Calculated properties

Crystal, Symmetry, System, Method, Result
(110) tetragonal Al₂Co₃Mg surface, "P4/mmm, No. 123", 8.1 Å film, DFT-PBEsol, net magnetization 0.26 μB/atom
Sc4GeAsTe2, P2/m, "Sb substituting for As, 1 in 4", DFT-r2SCAN, energy of substitution 1.16 eV
monoclinic monocalcium aluminate, "P2₁/m, No. 11", "C_O (site 3 of 4), 12.5% C", PBEsol+D3, total spin moment per cell 2 μB; max. atomic spin moment ms 1.483 μB
cubic zinc nitride, -, "Se_Zn, 1 in 24", DFT-PBEsol, calculated energy separation between the highest filled and lowest empty states 0.073 eV